crystal, symmetry, case, functional, remark, result
NbTi3O8, Pmm2, "V_Ti^0 center (site 1 of 3), 24-site supercell", DFT-PBE, -, mean outward NN displacement Δr around the defect 0.310 Å; maximum host-atom displacement 1.201 Å
Mg3ZnS3O, Amm2, -, DFT-PBEsol, doubtful, hole effective mass mh* harmonically averaged over directions 0.481 m_0
ScBiSb2Se3Te3, -, "Pb substituting for Sb (next to 2 Se and 4 Te) in a sheet, 1 in 4", DFT-PBE, -, lattice parameter a 4.153 Å; lattice parameter b 7.313 Å; geometric thickness (center to center of the outermost atoms) 7.325 Å; mean dopant-site bond length (CN = 6) 3.144 Å; relative variation of the area per atom 0.519 %
4H-stannic sulfide, P63mc, "P_S center (site 1 of 2), 1 out of 16", PBE+D3(BJ), -, lattice parameter a 3.688 Å; c-axis length 11.33 Å; mean dopant-site bond length (CN = 3) 2.587 Å; change in cell volume per atom -1.478 %